crystal; symmetry; case; theory; remark; result
Mg2SnGeO6; R3; (11-20) plane strained biaxially by -1%; PBE; -; "c lattice constant 13.67 Å; crystal density 5.286 g cm⁻³; mean distance to the closest neighbouring atom 1.966 Å; shortest O–X distance (X in the first shell) 1.890 Å; longest O–X distance (X = first-shell neighbor) 2.180 Å; εzz (z normal to the (11-20) plane) 0.702 %"
TaCuAl10; R-3; -; EAM (force field); -; frequency of the lowest Γ-point optical mode (negative values denote imaginary frequencies) 45.59 cm^-1
NaO; Immm; -; optB86b-vdW; -; average electron effective mass 0.77 m_0
IrMoO5; Amm2; (001) plane strained biaxially by -1.2%; MACE-MPA-0 (machine-learned potential); -; "energy relative to the unstrained structure 5.125 meV per atom; average in-plane stress (σxx + σyy)/2 (tensile > 0) -5.143 GPa"
KLiTa2O6; C2; -; SevenNet-0 (machine-learned potential); without LO-TO splitting; highest phonon wavenumber at q = 0 (without LO–TO splitting) 748 cm^-1
CdZnSi2S6; R3; under +2.25% shear between [11-20] and [1-100]; PBEsol; -; calculated minimum direct energy gap 1.454 eV
ordered AuAl1.25Ga0.75; P-42m; 58% unlike-species pairs, P-42m ordering; PBE; -; ΔHf -0.4 eV atom⁻¹
BaCaTi2O6; Imm2; (001) plane strained biaxially by +1%; rigid-ion Morse (force field); doubtful; "energy relative to the unstrained structure 2.624 meV per atom; average in-plane stress (σxx + σyy)/2 (tensile > 0) 3.406 GPa"